Within HSE06, the Be(Al)-V(Al) complex in wurtzite AlN (charge -1, spin 3/2, about Cs symmetry, nucleus: Al with 4 N at 1.85 to 1.90 Å, 3.79 Å from the atom with the most spin, mean of 2 alike) (remark: a state with opposed spins is lower; the ground state is unsure; the isotropic part lacks core polarization) is found to have a ²⁷Al principal hyperfine constant Aii (smallest in magnitude) of -6.45 MHz, a ²⁷Al principal hyperfine constant Aii (middle in magnitude) of -7.77 MHz and a largest-magnitude principal component of A(²⁷Al) of -7.82 MHz.